First-principles data

crystal & space group & case & theory & remark & result \\
\hline
cleavage of the Si–H bond in the SiH(GeH3)2–H cluster model of SiGe by OH⁻ in aqueous solution & - & with 3 extra explicit water molecules and 1 M etchant, via an associative route & PBE0-D3(BJ)/SMD//B3LYP-D4 & this method missed its lab check & Gibbs energy of activation at 25 °C taken as the largest increase from the reactants or any preceding minimum 70.4 kJ mol⁻¹; log10 of the Eyring rate constant per bond (s⁻¹) at 25 °C and 1 M etchant 0.5 \\
NiSi & Pnma & free-standing 1.17 nm thick (010) film, 7 atomic layers, with 3.5 H atoms/nm² adsorbed in an ordered layer on the top face & PBEsol on rescaled r2SCAN geometries & this method missed its lab check on elements' work functions & mean work function φ (upper and lower surfaces) 4.79 eV \\
N/Al(110) with 8.9 N atoms nm⁻² adsorbed on the originally clean surface & - & reaction 1/2 N2(g) → N(surface), periodic surface cell, 0.90 nm² in area & r2SCAN+rVV10 & this method missed its lab check; a rebuilt layer, which a real surface needn't reach & mean ΔE_rxn from zero up to this coverage -2.00 eV; average ΔE of reaction over the coverage range from 6.7 per nm² to the present coverage -2.24 eV \\
single Cu adatom on the Co(0001) surface alloy with 25 at.% Zr in the outermost layer & - & - & RPBE & the same calculation in r2SCAN+rVV10 missed its lab check on metal adatoms; the added element's arrangement is assumed & adsorption energy relative to the free atom (negative = bound) -2.989 eV \\
amorphous 2:2:1 indium-gallium-zinc oxide & - & O atom (bonded to 1 In, 2 Ga and 1 Zn; 3.07 Å from the defect) at interstitial H (charge -1; as H on metal; nearest metals Zn at 1.6 Å, In at 2.3 Å, In at 2.6 Å, Ga at 3.4 Å and In at 3.6 Å) & r²SCAN & such values missed their lab check; a learned potential made the glass; usually not the lowest form at this charge & ¹⁷O quadrupolar coupling constant C_Q 3.14 MHz; EFG tensor asymmetry 0.77 \\
the gas-phase ligand exchange RhH(CO)4 + SiH2Cl2 → RhCl(CO)4 + SiH3Cl & - & - & ωB97M-V//ωB97X-D3(BJ) & not checked against measurements; part of the path wasn't followed, so the barrier may be higher & ΔH‡ (298 K, singlet path, vs. separated reactants) 136.8 kJ mol⁻¹ \\
Ge(110) surface with H termination & - & neutral As atom on Ge's site, slab model with a 1.36 nm² lateral cell & rev-vdW-DF2//r2SCAN+rVV10 & r2SCAN+rVV10 missed its lab check & ΔE_seg(L6→L1, the top layer), negative for favourable segregation 0.30 eV; energy change on moving the atom from the sixth layer to the second layer 0.09 eV; ΔE_seg from layer 6 to layer 3, negative when the atom prefers layer 3 0.03 eV; segregation energy from the sixth to the fourth atomic layer, negative if favourable 0.00 eV; segregation energy from the sixth atomic layer to the top atomic layer, with that site's H gone to the gas as ½ H2 (negative if favourable) -1.10 eV \\
ZrIr3B4 & P6_3/m & structure optimized with r2SCAN & LAK + Boltzmann transport with a constant relaxation time & the same calculation in r2SCAN missed its lab check on Hall coefficients for a constant mean free path; so anisotropic that a polycrystal's value can lie far from the mean & ordinary Hall coefficient R_0 at 295 K in a weak field parallel to a (negative for electron-like carriers) -3.52 ×10⁻¹⁰ m³/C; weak-field ordinary Hall constant at 295 K for a c-axis field (positive if hole-like) 3.30 ×10⁻¹⁰ m³/C; orientationally averaged weak-field ordinary Hall coefficient at 295 K -1.24 ×10⁻¹⁰ m³/C \\
Ti vacancy on Si-terminated C49 TiSi2(021) & - & ideal truncation of the bulk crystal & r²SCAN & this method missed its lab check on pure metals' adatoms; its lowest form is Si vacancy plus Ti vacancy plus Si adatom; a lower path may exist; another, rearranged cut of this plane is lower; this ideal face wouldn't be stable in equilibrium & diffusion barrier across [100] measured from the lowest-energy metastable state on the pathway 2.55 eV; relative saddle energy (path ⊥ [100], unreconstructed defect taken as zero) 2.55 eV \\
amorphous SiO2 with 4.1 OH per nm² & - & reaction [C6H4N3]* + Mo(CO)6 → [C6H4N3]Mo(CO)5* + CO at a full inhibitor layer of benzotriazole (bound by benzotriazole + OH* → C6H4N3* + H2O; 2.1 per nm²), 1.45 nm² cell & ωB97M-V//r2SCAN+rVV10 & not checked against measurements; an unconfirmed saddle; one patch of a glass that a learned potential made; the slab has a lower form & TS energy relative to separated reactants 0.78 eV; activation barrier relative to the adsorbed state 1.56 eV \\
Ge-doped t-Hf0.5Zr0.5O2 (P42/nmc) with 3.12% cation substitution and 1.56% of O sites vacant, the vacancies left uncompensated & - & fully relaxed Zr16Hf15GeO63 supercell, one special quasi-random structure & r2SCAN+rVV10 & not checked against measurements; the tetragonal cell is distorted, and is tetragonal only on average; the atoms moved further after the cell was relaxed, which leaves some stress & mean electronic dielectric constant 4.97 \\
amorphous InGaZnO4 with a low mass density of 4.75 g cm⁻³ & - & Ga atom (bonded to 4 O; 3.61 Å from the defect) at an O vacancy holding two H (charge 0; as two H on metals; the missing O was bonded to 2 In and 1 Zn; nearest metals In at 2.1 Å, In at 2.5 Å, Zn at 2.5 Å, Zn at 2.6 Å and Zn at 3.7 Å) & r²SCAN & such values missed their lab check; a learned potential made the glass & C_Q(⁷¹Ga) -13.8 MHz; EFG tensor asymmetry 0.82 \\
zirconium-doped β-Ga2O3 (C2/m) at a doping level of 6.3×10²⁰ cm⁻³ (1.67% of the gallium sites) & - & periodic array of neutral dopants, site beside 6 O, at the undoped r2SCAN lattice & r²SCAN & not checked against measurements & mean linear strain ε_lin if the fixed-cell constraint were released 0.317 %; lattice strain along a if the cell were freed 0.380 %; lattice strain along b if the cell were freed 0.323 %; lattice strain normal to a and b if the cell were freed 0.247 %; Δa/a per unit doping concentration 4.99 Å^3; computed lattice-strain component of ΔE_g upon doping -0.076 eV \\
removal of one chlorine atom from an isolated SiCl3(NCO) molecule to leave SiCl2(NCO) & - & - & r2SCAN-D4//ωB97X-D3(BJ) & not checked against measurements & dissociation energy at 0 K 4.61 eV \\
removal of one fluorine atom from an isolated BaF2 molecule to leave BaF & - & - & CCSD(T)//ωB97X-D3(BJ) & not checked against measurements & dissociation energy at 0 K 6.00 eV \\
clean (110) surface of tungsten & - & reaction [C5H14NSi]* + Ta(NtBu)(NMe2)3 → NMe2* + [C5H14NSi]Ta(NtBu)(NMe2)2* (Ta(NtBu)(NMe2)3 = (tert-butylimido)tris(dimethylamido)tantalum) at a full inhibitor layer of (dimethylamino)trimethylsilane (bound by SiMe3(NMe2) → SiC5H14N* + ½ H2; 2.0 per nm²), 1.48 nm² surface unit cell, gas-phase pressure of 10 Pa & transition-state theory on optB88-vdW//r2SCAN+rVV10 & not checked against measurements; from a constrained structure, not a true saddle; the final products' energy is unknown; with estimated vibrations & common logarithm of the net per-site reaction rate in s⁻¹ at 150 °C, competition from other reactions ignored -28.4; common logarithm of the net per-site reaction rate in s⁻¹ at 250 °C, competition from other reactions ignored -24.3; common logarithm of the net per-site reaction rate in s⁻¹ at 350 °C, competition from other reactions ignored -21.5 \\